Crystal	Symmetry	Theory	Remark	Smallest interatomic separation [Å]
Sn5S6	#12	DFT-r2SCAN	-	2.566
Ca2ZnNAs	#11	DFT-r2SCAN	-	1.908
double perovskite Ca2ScOsO6	-	DFT-HSE06	not the ground state	1.954
FePt2Ni6	#12	DFT-r2SCAN	-	2.437
Rb2LiTiCl6	#164	DFT-HSE06	doubtful: the cells may differ in a second way, such as a distortion that only some of them made, so their differences needn't come from the stated change	2.424
Ba4PI5	#12	DFT-HSE06	-	3.218
MgCd2STe2	#8	DFT-HSE06	-	2.440
Ba2CaAg2S4	#12	DFT-HSE06	-	2.540
V5Al2	#12	DFT-r2SCAN	-	2.496
TiGeN2O	Cc	DFT-HSE06	-	1.760
Pb3Se2Te	#10	DFT-HSE06	-	3.061
Sc6AsS5	#12	DFT-r2SCAN	-	2.605